DFT results

Compound & Space group & Case & Method & Result \\
\hline
In$_{2}$Ba$_{3}$O$_{3}$Se$_{3}$ & Imm2 & on the lattice of Ba3In2O3S3 & PBEsol0 & calculated electronic band gap 1.97 eV \\
InGa3N4 & P3m1 & -2% uniaxial strain along [0001] & PBEsol & ⟨ε$_{⊥}$⟩ 0.494 % \\